crystal  case  theory  remark  result
amorphous In-Ga-Zn-O (In:Ga:Zn = 5:1:6)  O atom (neighbours Ga at 1.89 Å (which has 4 O), Zn at 1.96 Å (4 O), In at 2.24 Å (5 O), Zn at 2.27 Å (5 O)), defect-free, melt-quenched sample 6  r²SCAN ΔSCF  not checked against measurements; a learned potential made the glass  ΔBE(O 1s) relative to the O mean in the defect-free film 0.40 eV
amorphous In-Ga-Zn-O (In:Ga:Zn = 2:1:3)  Zn atom (bonded to 4 O; 3.36 Å from the defect) at interstitial H (charge -1; as a hydroxyl; nearest metals Zn at 2.3 Å, Zn at 2.4 Å, Ga at 2.7 Å, Zn at 2.9 Å and Ga at 3.0 Å)  LAK on r²SCAN geometries  such values missed their lab check; a learned potential made the glass; it may ionize in a larger cell; metals trap two of the electrons, and in HSE06 such forms are almost never as stable as charge +1  zinc-67 quadrupolar coupling C_Q 13.8 MHz
6-atom Re cluster on the Rh(111) surface  adsorption only, no surface reaction  PBEsol  the same calculation in r2SCAN+rVV10 missed its lab check  heaped or upright minus flat-lying energy difference 0.72 eV
Ge(100)-(2×1), with one H on each dimer atom  etch step (*Ge)2(*GeH)Ge(OCH3) + H2O(g) → (*Ge)2Ge(OCH3)(OH) + *GeH2 (H2O breaking the Ge-Ge dimer bond), 1.28 nm² cell  transition-state theory on HSE06-D3(BJ)//r²SCAN+rVV10  r2SCAN+rVV10 missed its lab check on barriers  base-10 logarithm of the reaction rate in s⁻¹ per unoccupied site, starting from the gaseous reactant at 1 Torr and 25 °C -13.9; base-10 logarithm of the reaction rate in s⁻¹ per unoccupied site, starting from the gaseous reactant at 1 Torr and 250 °C -6.7; base-10 logarithm of the reaction rate in s⁻¹ per unoccupied site, starting from the gaseous reactant at 1 Torr and 600 °C -2.7; log10(k/s⁻¹) for barrier crossing from the adsorbed state at 25 °C -9.9; log10(k/s⁻¹) for barrier crossing from the adsorbed state at 250 °C -0.5; log10(k/s⁻¹) for barrier crossing from the adsorbed state at 600 °C 4.5